1. the aqueous cleavage of the Si-N bond of Si(NH2)3-N(SiH3)2 (a cluster model of silicon nitride) by water (helped by H3PO4), 3 further explicit waters, etchant at 1 mol/L, associative path: PBE0-D3(BJ)/SMD//B3LYP-D4 (remark: this method missed its lab check) Gibbs energy of the fourth transition state relative to the separated reactants (Si-O forms, 25 °C) -12.5 kJ/mol, Gibbs energy of the fourth intermediate relative to the separated reactants (adduct, 25 °C) -48.1 kJ/mol, Gibbs energy of the fifth intermediate relative to the separated reactants (adduct, 25 °C) -81.0 kJ/mol, Gibbs energy of the sixth transition state relative to the separated reactants (H transfer, 25 °C) -48.6 kJ/mol, Gibbs energy of the sixth intermediate relative to the separated reactants (adduct, 25 °C) -51.2 kJ/mol, Gibbs energy of the seventh transition state relative to the separated reactants (Si-N breaks, 25 °C) -19.4 kJ/mol
2. O vacancy with added H near the amorphous ZrO2/amorphous Al2O3 interface, distance from interface 1 into the amorphous Al2O3: 0.1 Å: HISS (remark: one site in one model; the defect moves or rebonds away from this site; a lower structure may be missing; the passivant doesn't stay bonded at the defect; includes a wider rearrangement of the stack; not checked against measurements) passivation reaction energy (negative if exothermic) exchanging atoms with H2 molecules (Fermi level at mid-gap of amorphous ZrO2) -0.53 eV
3. amorphous SiO2 with 4.1 Si-CH3 per nm², band of the symmetric Si-C stretch of CH3 bonded to Si (one mode per cell), 1.5 nm² cell: r2SCAN+rVV10 (remark: such values missed their lab check in r2SCAN+rVV10; one small patch, and a learned potential made the glass; less sure, as it couples to atoms that were held) harmonic wavenumber 695 cm-1, harmonic wavenumber with D in place of H 595 cm-1
4. interstitial Co in amorphous ZrSiO4, defect charge 0, ensemble average over cells: DD-PBE0 on r2SCAN geometries (remark: not checked against measurements; a learned potential made the glass; charge or spin leaves the guest in some cells) barrier to migrate 10 Å from its lowest site 1.53 eV
5. BN (F-43m), Mn on B's site, charge +1, spin 1/2, about D2d symmetry, nucleus: Mn with 4 N at 1.75 Å, part of the defect and with the most spin: DD-PBE0 on HSE06 geometries (remark: not checked against measurements) quadrupole coupling eQVzz/h of ⁵⁵Mn 97.7 MHz
6. ordered Ga0.5Al0.5Sb (P-4m2), Co-for-Ga substitution (CoGa), ordered alloy: DFT-HSE06 (remark: spin-orbit coupling matters here, and is left out; may be too deep; less sure for a partly filled d or f shell; this method missed its lab check) transition level above valence band (0/-1) 0.08 eV, transition level below conduction band (0/-1) 1.01 eV
7. cubic diamond (C), S-vacancy complex (SC–VC), ground-state structure at each charge state q: DFT-HSE06 lowest principal value of the elastic dipole (positive if it expands the crystal) (charge -1, Fermi level at the valence band top) -17.2 eV, middle principal value of the elastic dipole (positive if it expands the crystal) (charge -1, Fermi level at the valence band top) 20.3 eV, highest principal value of the elastic dipole (positive if it expands the crystal) (charge -1, Fermi level at the valence band top) 20.3 eV
8. amorphous In-Ga-Zn oxide (In:Ga:Zn = 2:3:1), Ga atom (bonded to 4 O at 1.84 to 1.88 Å) (the higher in coupling of 2 such), defect-free, quenched sample 7: LAK on r2SCAN geometries (remark: such values missed their lab check; a learned potential made the glass) quadrupole coupling C_Q of ⁷¹Ga -13.3 MHz
9. dissociation step O2(a) → 2 O(a) over Rh(211) with an adlayer of 2.8 CH2CHCH2 per nm², in-plane cell area 1.07 nm²: harmonic transition-state theory on optB88-vdW//rev-vdW-DF2 (remark: the same calculation in rev-vdW-DF2 missed its lab check on clean surfaces' barriers) log10 of the forward rate constant in s⁻¹ (200 °C) 10.9, log10 of the forward rate constant in s⁻¹ (300 °C) 11.3, log10 of the forward rate constant in s⁻¹ (400 °C) 11.6
10. fluorine-terminated germanium (110) with one Ge-F bond per top-layer atom, etch step (*Ge)(*GeF)2GeF + HCl(g) → (*Ge)(*GeF)GeClF + *GeHF (HCl breaking the Ge-Ge chain bond), simulation cell of 1.36 nm²: HSE06-D3(BJ)//r2SCAN+rVV10 with a ωB97M-V cluster correction (remark: not checked against measurements) adsorption energy before reaction (negative if bound) -0.30 eV, reaction energy (from the separated reactants to the product) 0.48 eV
11. Ta (Im-3m), randomly distributed substitutional Zn on Ta sites, 3.0 defects per 100 lattice sites: r2SCAN on PBEsol geometries rough share of the projected density of states at the Fermi level (on Ta) 100 %, rough share of the projected density of states at the Fermi level (on Zn) 0.0 %
12. adsorbate-free Cu(110), band of the Mo-Cl stretch of Cl bonded to Cu and Mo (one mode per cell) at the reacting site after the step MoO2Cl2 → MoO2Cl* + Cl*, in-plane cell area of 1.1 nm²: DFT-PBEsol (remark: the product may have lower forms) mean length of the stretching bonds 2.340 Å
13. O vacancy with added H near the amorphous SiO2/amorphous InGaZnO4 interface (model 2), distance from interface 1 into the amorphous InGaZnO4: 3.2 Å: HISS (remark: one site in one model; the defect moves or rebonds away from this site; an unsure charge correction; a lower structure may be missing; includes a wider rearrangement of the stack; not checked against measurements) binding energy (positive if bound) relative to a free H atom (Fermi level at the CBM of amorphous InGaZnO4) 2.97 eV
14. InGaZnO4 (P2/m), W on In's site next to interstitial O, with its cations ordered, on the In site with 6 O neighbours at a mean 2.19 Å, net spin 1 μB at charge +2 and 0 μB at charge +1, in a metastable form at charge +1: HISS (remark: one charge is never the lowest (negative U); such values missed their lab check) vertical emission energy if radiative (electron capture at charge +2) 0.77 eV, vertical photoionization energy (electron release from charge +1) 3.89 eV, vertical emission energy if radiative (hole capture at charge +1) 0.15 eV, vertical photoionization energy (hole release from charge +2) 3.27 eV
15. monoclinic ZrO2 (P21/c), N on O's site next to Y on Zr's site, charge +3, at a 3-fold site of O, C1 symmetry: RPBE at r2SCAN's lattice mean distance from N to 2 O neighbours (for the defect's N) 1.370 Å
16. zircon-type HfSiO4, P-Si pair (PSi–SiHf), charge 0, spin 1/2, about C1 symmetry, nucleus: O with 1 Si at 1.62 Å and 1 Hf at 2.18 Å, 2.3 Å from the atom with the most spin: PBEsol on HSE06 geometries isotropic ¹⁷O hyperfine coupling a -109 MHz, axial ¹⁷O hyperfine coupling b (A∥ = a + 2b) -9.03 MHz, quadrupole coupling eQVzz/h of ¹⁷O 3.15 MHz, net spin on the atom (in its Voronoi cell) 0.075 electrons
17. SiH2Cl2* → SiH2Cl* + Cl* on Si-terminated PtSi(011) (b < a < c) with 17.7 Pt nm⁻² preadsorbed, in-plane cell area 1.58 nm²: harmonic transition-state theory on r2SCAN+rVV10//rev-vdW-DF2 (remark: the same calculation in rev-vdW-DF2 missed its lab check on clean surfaces' barriers; an adsorbed state may be short-lived; the path may rise further; only an estimate, as no saddle converged; further bonds break past the saddle) log10 of the backward rate constant in s⁻¹ (300 °C, per site at unit coverages) 4.2
18. BaF2(111) surface, reaction BaCl* + F* → Ba vacancy + BaFCl(g) at a top Ba atom (originally bonded to 7 F), surface area of 1.48 nm² per cell: r2SCAN+rVV10 (remark: not checked against measurements) desorption energy of the etch product 5.99 eV
19. reaction CN* → C* + N* on Al/Co-terminated CoAl(110) precovered with 4.4 N per nm², in-plane cell area 0.91 nm²: rev-vdW-DF2 (remark: not checked against measurements; the program warned about an electronic state; the layer rearranges into a higher form than its reference, and a lower one may exist) reaction energy (each species adsorbed separately) 0.98 eV
20. GaN, Cd-Be pair (Cd_Ga–Be_i), charge +1, atom: Be with 3 N at 1.60 to 1.67 Å and 5 Ga at 2.22 to 2.55 Å, part of the defect: r2SCAN ΔSCF (remark: such values missed their lab check, which had only other elements; functionals differ on Be's initial-state shifts) initial-state part of the Be 1s shift (relative to Be on Ga's site at charge -1) 1.95 eV, final-state (screening) part of the Be 1s shift (relative to Be on Ga's site at charge -1) 0.01 eV
21. clean Cu2O(111), ligand transfer O* + SOCl2 → O-SOCl* + Cl*, which hands Cl to a top Cu atom (originally bonded to 1 O), surface area of 1.24 nm² per cell: HSE06-D3(BJ)//r2SCAN+rVV10 (remark: not checked against measurements; includes a rearrangement of the surface) reaction energy (from the separated reactants to the product) -2.74 eV
22. β-Si3N4(0001) slab with 6.0 Si–H groups and 6.0 NH groups per nm², one impact of a neutral 50 eV Ar atom, normally incident, aimed 0.10 Å from H at height 0.6 Å and 0.53 Å from N at depth 0.2 Å, substrate temperature 0 K, depths relative to the highest substrate atom, negative above it: r2SCAN molecular dynamics (remark: one trajectory, not a mean) gain in potential energy (at 0.8 fs) -0.03 eV, gain in potential energy (at 5 fs) 0.04 eV, gain in potential energy (at 9.2 fs) 1.01 eV, gain in potential energy (at 13.4 fs) 6.17 eV, gain in potential energy (at 16.6 fs) 11.40 eV, gain in potential energy (at 18.1 fs) 14.40 eV
23. rutile TiO2 (P4_2/mnm), Al-F pair (AlTi–FO), charge +1, spin 1/2, about C1 symmetry, nucleus: Ti with 6 O at 1.86 to 2.16 Å, 2.16 Å from the atom with the most spin: r2SCAN on HSE06 geometries quadrupole coupling eQVzz/h of ⁴⁷Ti -18.6 MHz, net spin on the atom (in its Voronoi cell) -0.022 electrons
24. perovskite SrHfO3 supercell of 8 formula units with 2 Sr replaced by Gd and another 1 Sr removed, cell relaxed to zero stress, most favorable configuration found, in space group Pm, pseudocubic coordinate system with a ≤ b ≤ c: DFT-PBEsol (remark: the same calculation in PBEsol on the r2SCAN+rVV10 structure missed its lab check) optical permittivity along a 4.41, optical permittivity along b 4.43, optical permittivity along c 4.51